Computed values

With hybrid DFT (HSE06), we obtain for the Lu_{Hf}–N_{O} complex in baddeleyite-type HfO2 a binding energy (positive if they attract) (Fermi level at mid-gap) of -0.40 eV, a binding energy (positive if they attract) (Fermi level at the conduction band's bottom) of -0.40 eV and a binding energy (positive if they attract) (between neutral defects) of 1.48 eV.